Simulation summary

LDA run on HfSnCl8 (P2) (remark: doubtful: it includes the strain energy of another functional's geometry) finished: ΔH_mix relative to HfCl4 (P2/c) and SnCl4 (P2/c) = 3.684 meV atom⁻¹